We ran PBEsol + dilute-defect thermodynamics on HfAl (space group Cmcm) (0.2 at.% Hf-rich) (remark: the same calculation in r2SCAN missed its lab check on diffusion in compounds) and found that its E<sub>a</sub>^eff (V_Al, a axis, 300 °C), formation + migration is 3.22 eV, its E<sub>a</sub>^eff (V_Hf, a axis, 300 °C), formation + migration is 5.19 eV, its effective activation energy for diffusion along a via the Hf antisite-vacancy pair at 300 °C (formation + migration) is 2.66 eV, its effective diffusion activation energy E<sub>a</sub> at 300 °C, Al self-interstitial mechanism, a direction, sum of formation and migration energies is 3.87 eV and its effective diffusion activation energy E<sub>a</sub> at 300 °C, Hf self-interstitial mechanism, a direction, sum of formation and migration energies is 4.72 eV.

We ran PBEsol + dilute-defect thermodynamics on CuAl (space group C2/m) (Cu-rich by 0.2 at.%, β = 125°) (remark: the same calculation in r2SCAN missed its lab check on diffusion in compounds) and found that its effective activation energy for diffusion via Al vacancies along the b axis at 300 °C (formation + migration) is 1.51 eV, its effective activation energy for diffusion via Cu vacancies along the b axis at 300 °C (formation + migration) is 1.92 eV, its effective activation energy for diffusion via Al interstitials along the b axis at 300 °C (formation + migration) is 2.00 eV and its effective activation energy for diffusion via Cu interstitials along the b axis at 300 °C (formation + migration) is 1.68 eV.

When CuAl<sub>2</sub> (space group I4/mcm) (0.2 at.% Al-rich) is calculated with r2SCAN + dilute-defect thermodynamics (remark: this method missed its lab check on diffusion in compounds), the in-plane (⟂ c) effective diffusion activation energy at 300 °C, Al vacancy mechanism, including formation and migration terms is 2.02 eV, the in-plane (⟂ c) effective diffusion activation energy at 300 °C, Cu vacancy mechanism, including formation and migration terms is 1.78 eV, the Arrhenius activation energy of D<sub>⊥c</sub> for the Al antisite-vacancy pair at 300 °C, including defect formation and migration is 1.87 eV, the effective activation energy for Al interstitial-mediated diffusion in the basal plane at 300 °C (formation + migration) is 2.17 eV and the effective activation energy for Cu interstitial-mediated diffusion in the basal plane at 300 °C (formation + migration) is 3.03 eV.

We ran RPBE + dilute-defect thermodynamics on ScAl (space group Pm-3m) (0.2 at.% Sc-rich) (remark: the same calculation in r2SCAN missed its lab check on diffusion in compounds) and found that its sum of effective vacancy formation energy and migration energy for diffusion via Al vacancies at 300 °C is 2.20 eV, its sum of effective vacancy formation energy and migration energy for diffusion via Sc vacancies at 300 °C is 2.30 eV, its Q<sub>eff</sub> (300 °C, Al antisite-vacancy pair, formation + migration) is 3.84 eV, its Q<sub>eff</sub> (300 °C, Sc antisite-vacancy pair, formation + migration) is 1.98 eV, its Q<sub>eff</sub> for diffusion via divacancies at 300 °C, E<sub>f</sub> + E<sub>m</sub> is 2.55 eV and its Q<sub>eff</sub> (300 °C, Al interstitial, formation + migration) is 4.19 eV.

We ran RPBE + dilute-defect thermodynamics on Al<sub>4</sub>Ca (space group I4/mmm) (0.2 at.% Ca-rich) (remark: the same calculation in r2SCAN missed its lab check on diffusion in compounds) and found that its c-axis effective activation energy for diffusion mediated by Al vacancies at 300 °C, E<sub>f</sub> + E<sub>m</sub> is 0.47 eV, its Arrhenius activation energy of D<sub>c</sub> for the Ca antisite-vacancy pair at 300 °C, including defect formation and migration is 2.08 eV and its E<sub>a</sub>,eff for Al_i-mediated diffusion along [001] at 300 °C (formation + migration) is 2.67 eV.

When Al<sub>3</sub>Ni (space group Pnma) (0.2 at.% Ni-rich) is calculated with RPBE + dilute-defect thermodynamics (remark: the same calculation in r2SCAN missed its lab check on diffusion in compounds), the E<sub>a</sub>^eff (V_Al, a axis, 300 °C), formation + migration is 1.64 eV, the effective diffusion activation energy E<sub>a</sub> at 300 °C, Al self-interstitial mechanism, a direction, sum of formation and migration energies is 2.73 eV and the effective diffusion activation energy E<sub>a</sub> at 300 °C, Ni self-interstitial mechanism, a direction, sum of formation and migration energies is 1.60 eV.

When PtAl2 (space group Fm-3m) (0.2 at.% excess Pt) is calculated with RPBE + dilute-defect thermodynamics (remark: the same calculation in r2SCAN missed its lab check on diffusion in compounds), the sum of effective vacancy formation energy and migration energy for diffusion via Al vacancies at 300 °C is 2.41 eV, the Q<sub>eff</sub> for diffusion via divacancies at 300 °C, E<sub>f</sub> + E<sub>m</sub> is 4.48 eV, the Q<sub>eff</sub> (300 °C, Al interstitial, formation + migration) is 2.03 eV and the Q<sub>eff</sub> (300 °C, Pt interstitial, formation + migration) is 2.35 eV.

When Cu<sub>3</sub>Al (space group Pmmn) (0.2 atomic percent excess aluminum, in the setting with a shorter than b) is calculated with r2SCAN + dilute-defect thermodynamics (remark: this method missed its lab check on diffusion in compounds), the E<sub>a</sub>^eff (V_Al, a axis, 300 °C), formation + migration is 2.74 eV, the E<sub>a</sub>^eff (V_Cu, a axis, 300 °C), formation + migration is 1.84 eV, the effective activation energy for diffusion along a via the Cu antisite-vacancy pair at 300 °C (formation + migration) is 3.25 eV and the effective diffusion activation energy E<sub>a</sub> at 300 °C, Cu self-interstitial mechanism, a direction, sum of formation and migration energies is 3.43 eV.

We ran r2SCAN + dilute-defect thermodynamics on AuAl (space group P2<sub>1</sub>/m) (Au-rich by 0.2 at.%, β = 92°) (remark: this method missed its lab check on diffusion in compounds) and found that its effective activation energy at 300 °C of diffusion by the Al vacancy, formation plus migration (across (001)) is 1.13 eV and its effective activation energy at 300 °C of diffusion by the Au interstitial, formation plus migration (across (001)) is 2.33 eV.

We ran PBEsol + dilute-defect thermodynamics on Al<sub>3</sub>Y (space group P6<sub>3</sub>/mmc) (0.2 at.% Y-rich) (remark: the same calculation in r2SCAN missed its lab check on diffusion in compounds) and found that its c-axis effective activation energy for diffusion mediated by Al vacancies at 300 °C, E<sub>f</sub> + E<sub>m</sub> is 1.80 eV, its Arrhenius activation energy of D<sub>c</sub> for the Al antisite-vacancy pair at 300 °C, including defect formation and migration is 10.65 eV, its Arrhenius activation energy of D<sub>c</sub> for the Y antisite-vacancy pair at 300 °C, including defect formation and migration is 1.41 eV and its E<sub>a</sub>,eff for Al_i-mediated diffusion along [001] at 300 °C (formation + migration) is 4.16 eV.

We ran r2SCAN + dilute-defect thermodynamics on RuAl (space group Pm-3m) (0.2 at.% excess Al) (remark: this method missed its lab check on diffusion in compounds; uses lower magnetic states in which it wasn't relaxed) and found that its sum of effective vacancy formation energy and migration energy for diffusion via Al vacancies at 300 °C is 5.69 eV, its sum of effective vacancy formation energy and migration energy for diffusion via Ru vacancies at 300 °C is 3.12 eV, its Q<sub>eff</sub> (300 °C, Al antisite-vacancy pair, formation + migration) is 3.22 eV, its Q<sub>eff</sub> (300 °C, Ru antisite-vacancy pair, formation + migration) is 7.34 eV and its Q<sub>eff</sub> (300 °C, Ru interstitial, formation + migration) is 5.82 eV.

When Pt<sub>2</sub>Al<sub>3</sub> (space group P-3m1) (0.2 at.% Pt-rich) is calculated with RPBE + dilute-defect thermodynamics (remark: the same calculation in r2SCAN missed its lab check on diffusion in compounds), the c-axis effective activation energy for diffusion mediated by Al vacancies at 300 °C, E<sub>f</sub> + E<sub>m</sub> is 1.68 eV and the E<sub>a</sub>,eff for Al_i-mediated diffusion along [001] at 300 °C (formation + migration) is 2.82 eV.

We ran PBEsol + dilute-defect thermodynamics on Al8Mo3 (space group C2/m) (0.2 at.% excess Mo, cell with β = 101°) (remark: the same calculation in r2SCAN missed its lab check on diffusion in compounds) and found that its effective activation energy for diffusion via Al vacancies along the b axis at 300 °C (formation + migration) is 2.28 eV and its effective activation energy for diffusion via Al interstitials along the b axis at 300 °C (formation + migration) is 4.36 eV.

When ZrAl (space group Cmcm) (0.2 at.% Al-rich) is calculated with r2SCAN + dilute-defect thermodynamics (remark: this method missed its lab check on diffusion in compounds), the E<sub>a</sub>^eff (V_Al, a axis, 300 °C), formation + migration is 5.05 eV, the E<sub>a</sub>^eff (V_Zr, a axis, 300 °C), formation + migration is 3.97 eV, the effective activation energy for diffusion along a via the Al antisite-vacancy pair at 300 °C (formation + migration) is 3.76 eV, the effective activation energy for diffusion along a via the Zr antisite-vacancy pair at 300 °C (formation + migration) is 7.09 eV, the effective diffusion activation energy E<sub>a</sub> at 300 °C, Al self-interstitial mechanism, a direction, sum of formation and migration energies is 2.52 eV and the effective diffusion activation energy E<sub>a</sub> at 300 °C, Zr self-interstitial mechanism, a direction, sum of formation and migration energies is 5.52 eV.

We ran PBEsol + dilute-defect thermodynamics on Re<sub>2</sub>Al (space group I4/mmm) (0.2 at.% Re-rich) (remark: the same calculation in r2SCAN missed its lab check on diffusion in compounds) and found that its in-plane (⟂ c) effective diffusion activation energy at 300 °C, Al vacancy mechanism, including formation and migration terms is 5.18 eV, its Arrhenius activation energy of D<sub>⊥c</sub> for the Al antisite-vacancy pair at 300 °C, including defect formation and migration is 7.41 eV and its Arrhenius activation energy of D<sub>⊥c</sub> for the Re antisite-vacancy pair at 300 °C, including defect formation and migration is 5.12 eV.

When Ru2Al3 (space group I4/mmm) (0.2 at.% excess Ru) is calculated with RPBE + dilute-defect thermodynamics (remark: the same calculation in r2SCAN missed its lab check on diffusion in compounds; a lower path may exist; uses lower magnetic states in which it wasn't relaxed), the c-axis effective activation energy for diffusion mediated by Al vacancies at 300 °C, E<sub>f</sub> + E<sub>m</sub> is 3.12 eV, the c-axis effective activation energy for diffusion mediated by Ru vacancies at 300 °C, E<sub>f</sub> + E<sub>m</sub> is 8.97 eV, the Arrhenius activation energy of D<sub>c</sub> for the Ru antisite-vacancy pair at 300 °C, including defect formation and migration is 3.12 eV, the effective activation energy for divacancy-mediated diffusion along the c axis at 300 °C (formation + migration) is 5.75 eV, the E<sub>a</sub>,eff for Al_i-mediated diffusion along [001] at 300 °C (formation + migration) is 7.29 eV and the E<sub>a</sub>,eff for Ru_i-mediated diffusion along [001] at 300 °C (formation + migration) is 4.95 eV.